{"compound": "amorphous SiO2 with 4.1 OH per nm²", "system": "reaction Ru(C6H6)(chd) → Ru(C6H6)* + chd (Ru(C6H6)(chd) = (benzene)(1,3-cyclohexadiene)ruthenium) at a full inhibitor layer of bis(dimethylamino)dimethylsilane (bound by SiMe2(NMe2)2 + H* → SiC4H12N* + C2H7N; 2.1 per nm²), 1.45 nm² cell", "method": "HSE06-D3(BJ)//r2SCAN+rVV10", "remark": "not checked against measurements; from a constrained structure, not a true saddle; includes a rearrangement of the surface; one patch of a glass that a learned potential made; the constraint may raise the top; the products lie above the transition state; the slab has a lower form", "E_TS relative to the separated reactants [eV]": 2.97, "change in transition-state energy on inhibition, inhibited minus uninhibited, most favourable site on each surface [eV]": 2.25}